Simulation summary

Formula & System & Functional & Remark & Result \\
\hline
beta-Ga$_{2}$O$_{3}$ & complex formed by Be incorporated on the Ga sublattice and Hf incorporated on the Ga sublattice, charge 0, at a 6-fold site of Ga and a 4-fold site of Ga, C1 symmetry, atom: the defect's Be, with 4 O as neighbours & r2SCAN meta-GGA & - & highest single-atom vibrational wavenumber with all other atoms frozen 686 cm^-1; Einstein wavenumber along the intermediate principal axis (all other atoms fixed) 572 cm^-1; ν̃_E (softest axis, all other atoms fixed) 503 cm^-1 \\
MoCl$_{5}$* → MoCl$_{4}$* + Cl* over Si-terminated Mo$_{3}$Si(110) in the presence of 3.0 N(CH$_{3}$)$_{2}$ per nm² & lateral cell area: 1.35 nm² & rev-vdW-DF2 & this method missed its lab check on clean surfaces' barriers; the layer rearranges into a higher form than its reference, and a lower one may exist & activation barrier relative to the adsorbed reactant 0.19 eV; transition-state energy referenced to the vapour-phase reactant -2.95 eV; transition-state energy relative to that on the clean surface, both referenced to the gas phase 0.58 eV \\
initially clean amorphous InGaZnO$_{4}$ after adsorption of 3.4 HCl/nm² & A = 1.16 nm² per surface cell & rev-vdW-DF2//r2SCAN+rVV10 & a rebuilt layer, which a real surface needn't reach; one patch of a glass that a learned potential made & E$_{vac}$(modified) − E$_{vac}$(unmodified), each relative to the potential deep in the slab -0.31 eV \\
I adsorbed on clean TiN(100), coverage 11.2 nm⁻² & reaction 1/2 I2(g) → I(surface), A = 0.71 nm² per surface cell & RPBE//r2SCAN+rVV10 & not checked against measurements; a rebuilt layer, which a real surface needn't reach & cumulative average reaction energy up to this coverage, starting from zero -0.42 eV; mean ΔE$_{rxn}$ from 8.4 nm⁻² up to this coverage 0.04 eV \\
isolated slab with 6 metal-atom layers built from bulk P21/c Hf$_{0.5}$Zr$_{0.5}$O$_{2}$ in the (001) orientation & 2×1 cell with Hf and Zr in alternating planes, unpassivated surfaces, 1 Ca replacing Hf and 1 O vacancy per 53-Å² cell, dopants in the outer cation layer at the side with the lower vacuum level before doping & one-shot HSE06 on r2SCAN+rVV10 orbitals and geometries & not checked against measurements; the k-mesh can miss a band edge & IP (face with the higher vacuum level prior to doping) 8.77 eV; IE on the side of the slab with the lower vacuum level before doping 7.34 eV; E$_{A}$ at the face with the higher vacuum level prior to doping 3.57 eV; EA, face with the lower undoped vacuum level 2.14 eV; computed band-gap energy (counting any surface states) 5.21 eV \\
amorphous HfO$_{2}$ bearing 6.7 OH groups per square nanometer & N atom (bonded to 2 C and Mo; accepting an H bond from O) of intact adsorbed Mo(NMe2)4, areal coverage of 0.84 per square nanometer & r2SCAN+rVV10 & one small patch, and a learned potential made the glass; a lower magnetic state wasn't used; at best metastable, as a reacted form is lower & bond length d(N-C) 1.46 angstrom; bond length d(N-Mo) 2.12 angstrom; H···A hydrogen-bond length (accepted from O) 1.62 angstrom; z coordinate relative to the highest non-hydrogen atom of the slab without adsorbate 0.6 angstrom \\
bare Rh(111) surface & O atom (bonded to W, and to Rh of the surface) of intact adsorbed WOCl4, areal coverage of 1.01 per square nanometer & r2SCAN ΔSCF on r2SCAN+rVV10 geometries & its lab check passed, but had no case like this; partly dissociated, with a bond stretched by over 18%; at best metastable, as a reacted form is lower & binding energy of the O 1s photoemission line (zero at the Fermi level, calibrated using one measured line) 530.53 eV \\
surface reaction NH$_{3}$_ads → NH$_{2}$_ads + H_ads on Ru(0001) with 2.9 × 10¹⁴ cm⁻² of preadsorbed CH$_{2}$CHCH$_{2}$ & lateral cell area: 1.02 nm² & harmonic transition-state theory on r2SCAN+rVV10//rev-vdW-DF2 & the same calculation in rev-vdW-DF2 missed its lab check on clean surfaces' barriers & log10 of the forward rate coefficient in s⁻¹ at 200 °C 5.3; log10 of the forward rate coefficient in s⁻¹ at 300 °C 6.7; log10 of the forward rate coefficient in s⁻¹ at 400 °C 7.8; 300 °C reverse rate constant per site at unit coverages, log10(k/s⁻¹) 0.2 \\